First-principles data

amorphous Al2O3 with 7.2 F per nm², surface O atom (bonded to 3 Al; 2.4 Å below the adsorbate-free surface's top heavy atom) beside reacted AlMe3 (split into C2H6Al (on F) and CH3 (on Al)), coverage 0.90 per nm² by r2SCAN on r2SCAN+rVV10 geometries (remark: one small patch, and a learned potential made the glass; the surface is metastable, as it has a lower form; other products may be lower) => net Bader charge of the oxygen atom in the ground state -1.65 e, O Bader charge (core-hole state, incl. hole charge) -0.93 e
monoclinic hafnium oxide, Zr-vacancy pair (Zr_Hf–V_O), defect charge +2, O site with CN = 3, host d(O–Hf) = 2.04–2.14 Å by DFT-r2SCAN => net atomic charge from Bader analysis for one O atom 3.0 Å from the center of the defect -1.32 e, average partial charge from Bader analysis of 2 oxygen atoms 3.1 Å away from the defect center -1.32 e, net Bader charge of one oxygen atom located 3.2 Å from the center of the defect, for the lower-valued of 2 kinds of site there -1.37 e, Bader charge on a single O atom at 3.2 Å from the defect centre, the higher of 2 distinct values there -1.30 e, net atomic charge from Bader analysis for one Hf atom 3.3 Å from the center of the defect 2.61 e, net atomic charge from Bader analysis for one O atom 3.3 Å from the center of the defect -1.35 e
α-quartz silica, As-vacancy pair (As_Si–V_Si), charge -3, atom: O with 1 As at 1.61 Å, 1.6 Å from the defect by DFT-r2SCAN => net Bader charge on O in the ground state -1.01 e, Bader charge difference Δq of O (defective minus pristine crystal) 0.61 e
monoclinic zirconia (#14), Si-H pair (Si_Zr–H_i), charge state +1 by DFT-r2SCAN => net atomic charge from Bader analysis for one O atom 3.2 Å from the center of the defect -1.30 e, net atomic charge from Bader analysis for one Zr atom 3.3 Å from the center of the defect 2.65 e, net atomic charge from Bader analysis for one Zr atom 3.4 Å from the center of the defect 2.68 e, net atomic charge from Bader analysis for one Zr atom 3.5 Å from the center of the defect 2.67 e, net atomic charge from Bader analysis for one O atom 3.5 Å from the center of the defect -1.30 e, net atomic charge from Bader analysis for one Zr atom 3.6 Å from the center of the defect 2.67 e
MgO (magnesium oxide), native O interstitial (O_i), charge 0, atom: O with 6 Mg at 2.05 to 2.17 Å and 1 O at 2.53 Å, 3.7 Å from the defect by DFT-r2SCAN => net Bader charge on O in the ground state -1.66 e, Bader charge difference Δq of O (defective minus pristine crystal) 0.01 e
amorphous SiO2 sandwiched between TiN(001) electrodes with 1.7 additional O atoms/nm², O atom (bonded to 2 Si at 1.64 to 1.67 Å with an angle of 94°; 4.2 Å into the amorphous SiO2 from the electrode's outer plane) in a stack by DFT-r2SCAN (remark: one small model of the interface) => ground-state net Bader charge on the oxygen atom -1.66 e, electron gain Δn at the core-hole site (bands within ~1 eV of E_F) 0.00
orthorhombic Hf0.5Zr0.5O2 between W(001) electrodes with 6.0 more O per nm², O atom (bonded to 1 Al at 1.80 Å, 1 W at 2.01 Å and 1 Zr at 2.20 Å; bonded to the added Al; 1.9 Å into the orthorhombic Hf0.5Zr0.5O2 from the electrode's outer plane that the polarization points towards) at Al on Zr's site (3.1 Å into the orthorhombic Hf0.5Zr0.5O2 from the electrode's outer plane that the polarization points towards) in a stack by DFT-r2SCAN (remark: one small model of the interface; the stack has a lower, rebuilt form) => ground-state net Bader charge on the oxygen atom -1.42 e, electron gain Δn at the core-hole site (bands within ~1 eV of E_F) -0.03
La2O3(0001) (hexagonal, hydroxylated, 10.0 OH/nm²), O atom (in CH3O3S; bonded to S, and to 2 La of the surface; accepting an H bond from O) of the adsorbed product of the step OH* + MeSO3H → O3SMe* + H2O, adsorbate coverage of 0.83 per nm² by r2SCAN on r2SCAN+rVV10 geometries (remark: one of several forms of this termination; the surface is metastable, as it has a lower form; the product may have lower forms; a little less sure, as it converged slowly) => O Bader charge (core-hole state, incl. hole charge) -0.81 e, change in adsorbate Bader electron population from the ground state to the core-hole state (overestimates electron transfer) 0.13
bixbyite indium oxide, indium–oxygen divacancy (V_In–V_O), charge -1, on the In site with 6 O at 2.13 to 2.23 Å, atom: O with 3 In at 2.05 to 2.10 Å, 2.5 Å from the defect by DFT-r2SCAN => net Bader charge on O in the ground state -1.26 e, Bader charge difference Δq of O (defective minus pristine crystal) 0.03 e
a-Al2O3 between tungsten (110) contacts, O atom (bonded to 3 Al at 1.85 to 1.86 Å; 4.0 Å into the amorphous Al2O3 from the electrode's outer plane) in a stack by DFT-r2SCAN (remark: one small model of the interface; the stack has a lower, rebuilt form) => ground-state net Bader charge on the oxygen atom -1.73 e, electron gain Δn at the core-hole site (bands within ~1 eV of E_F) 0.00
clean Pt(111), O atom (in C9H9O3Ru; bonded to C; O-C 1.17 Å; one of 2 alike) of the adsorbed product of the step Ru(dmbd)(CO)3 → C9H9O3Ru* + H* (Ru(dmbd)(CO)3 dissociates at a C-H bond of one of the diene's methyls; dmbd = 2,3-dimethylbutadiene), adsorbate coverage of 0.94 per nm² by r2SCAN on r2SCAN+rVV10 geometries (remark: the program warned about the relaxation's electronic state; the product may have lower forms) => net Bader charge of the oxygen atom in the ground state -1.14 e, O Bader charge (core-hole state, incl. hole charge) -0.74 e, change in adsorbate Bader electron population from the ground state to the core-hole state (overestimates electron transfer) 0.84, full span of initial-state O 1s XPS shifts within the set of like atoms (highest − lowest) 0.10 eV
gaseous trimethoxyborane (B(OMe)3), O atom (bonded to B and C; one of 3 alike), isolated molecular species by r2SCAN on r2SCAN+rVV10 geometries => net Bader charge of the oxygen atom in the ground state -1.37 e, O Bader charge (core-hole state, incl. hole charge) -0.76 e
amorphous HfO2 capacitor with TiN(001) electrodes, O atom (bonded to 3 Hf at 1.95 to 2.19 Å; 2.3 Å from the defect's centre; 3.9 Å into the amorphous HfO2 from the electrode's outer plane) at interstitial O (1.7 Å into the amorphous HfO2 from the electrode's outer plane) in a stack by DFT-r2SCAN (remark: one small model of the interface; the stack has a lower, rebuilt form; includes a wider rearrangement of the stack; atoms move off their sites) => ground-state net Bader charge on the oxygen atom -1.31 e, electron gain Δn at the core-hole site (bands within ~1 eV of E_F) 0.00
TaN (tantalum nitride) (#189), O in an interstitial position (O_i), most stable position, O coordination: 4 Ta + 6 N by DFT-r2SCAN => Bader charge on O -1.23 e, Bader atomic volume of oxygen 7.7 Å3
Ir(111)-(2×2)-O (θ = 1/4, fcc sites), O atom (bonded to C) of intact adsorbed CO, adsorbate coverage of 0.98 per nm² by r2SCAN on r2SCAN+rVV10 geometries => net Bader charge of the oxygen atom in the ground state -1.11 e, O Bader charge (core-hole state, incl. hole charge) -0.69 e, change in adsorbate Bader electron population from the ground state to the core-hole state (overestimates electron transfer) 0.86
bare anatase-phase TiO2 (001) substrate, surface O atom (bonded to 2 Ti; level with the surface's top heavy atom; one of 9 alike) by r2SCAN on r2SCAN+rVV10 geometries (remark: the real surface's full reconstruction is left out) => net Bader charge of the oxygen atom in the ground state -1.09 e, O Bader charge (core-hole state, incl. hole charge) -0.69 e